Computed values

Q: What does r²SCAN give for SrAlF6 [Fm-3m]?
A: The cell volume per atom is 18.6 Å3/atom.

Task: estimate the r²SCAN result for Mg5Ag6Zn [Immm].
Answer: K_0 74 GPa

Q: What does r²SCAN give for La2Cu3Al5 [Ibam]?
A: The average volume of lanthanum atoms by Bader partitioning is 22.5 Å³, the average volume of copper atoms by Bader partitioning is 23.6 Å³ and the average volume of aluminum atoms by Bader partitioning is 15.2 Å³.

Q: What does r²SCAN give for Ag2RhF6 [P21/c]?
A: The number of electrons in occupied 4d states per Ag atom is 9.8, the occupied Ag 4d band centre relative to E_F is -1.28 eV, the number of electrons in occupied 4d states per Rh atom is 6.8, the occupied Rh 4d band centre relative to E_F is -2.81 eV, the number of electrons in occupied 2p states per F atom is 5.6 and the occupied F 2p band centre relative to E_F is -4.39 eV.

Q: What does r²SCAN give for Hf3Ni2Si3 [Cmcm]?
A: The calculated E_g (with SOC) is 0.00 eV.

Q: What does r²SCAN give for NaEuAs2O7 [C2]?
A: The CBM effective mass is 14.00 m0.

Task: estimate the r²SCAN result for Ag5Au2In [Pbam].
Answer: optical dielectric constant (real part, 633 nm) -16 and imaginary part of the relative permittivity at 633 nm 8.3

Q: What does r²SCAN give for LaMoO4Cl [P21/c]?
A: The E above hull is 0.0 meV atom⁻¹, the cohesion energy is 5.96 eV atom⁻¹ and the mass density is 4.93 g/cm^3.

Q: What does r²SCAN give for 121Sb Mössbauer spectroscopy of CaAg3Sb2 [Immm]?
A: The ⟨δ⟩ relative to InSb is 0.42 mm/s.

Q: What does HSE give for Mg2SiTe4 [I-42m]?
A: The calculated VBM–CBM gap is 2.29 eV.

Task: estimate the r²SCAN result for Y3Mg3PtCuGa [P-6].
Answer: reflectance at a wavelength of 450 nm 57 %, reflectance at a wavelength of 550 nm 64 %, reflectance at a wavelength of 633 nm 58 % and reflectance at a wavelength of 650 nm 59 %

Q: What does r2SCAN shifted to the HSE06 gap give for Na5TbMo4O16 [I41/a] (remark: 4f levels left out)?
A: The optical absorption edge at 1 μm⁻¹ (direct transitions only) is 5.48 eV, the calculated absorption onset energy minus bandgap is 0.10 eV, the optical absorption edge at 10 μm⁻¹ (direct transitions only) is 5.59 eV, the α at 589 nm (direct transitions only) is 0.00 per μm and the ideal PCE at 0.5 μm absorber thickness (direct transitions only) is 0.0 %.

Task: estimate the r²SCAN result for Hf6Sn2Si [P-62m].
Answer: number of electrons in occupied 5d states per Hf atom 3.1, occupied Hf 5d band centre relative to E_F -1.79 eV, number of electrons in occupied 5s states per Sn atom 1.3, occupied Sn 5s band centre relative to E_F -8.15 eV, number of electrons in occupied 5p states per Sn atom 3.0 and occupied Sn 5p band centre relative to E_F -2.94 eV

Task: estimate the r²SCAN result for ScZr4Zn5 [P4/mmm].
Answer: reflection dip wavelength λ_dip 440 nm and reflectance at the dip 49 %

Task: estimate the r2SCAN+rVV10 result for Rb2AuBi [Cmcm].
Answer: Pugh's ductility index (B/G) 2.74, longitudinal wave velocity 1.98 km s⁻¹, transverse wave speed c_T 0.98 km s⁻¹, v_m 1.10 km s⁻¹, Debye characteristic temperature 97 K and minimum lattice thermal conductivity 0.19 W/mK

Q: What does r2SCAN shifted to the HSE06 gap give for BaHg2F8 [I422]?
A: The n(E ⊥ c) at 589 nm is 1.72 and the RI at 589 nm (along c) is 1.87.